First-principles data

| Compound | Space group | System | Functional | E$_{vac}$ − E$_{F}$ [eV] |
|---|---|---|---|---|
| Ta$_{4}$Nb$_{2}$C$_{5}$ | C2/m | (110) facet, 9.0-Å-thick slab | DFT (PBEsol) | 3.67 |
| Cu$_{7}$Zn$_{2}$ | - | (10$\bar{1}$0) surface slab, ca. 12 Å thick, outermost copper exchanged for nickel | OFR2 | 4.66 |
| RhAsTe | Pca2$_{1}$ | (100) facet, 9.2-Å-thick slab | DFT (PBEsol) | 4.81 |
| Ta$_{6}$Al$_{7}$ | - | (10$\bar{1}$1) surface slab, thickness t ≈ 13 Å | DFT (PBEsol) | 4.05 |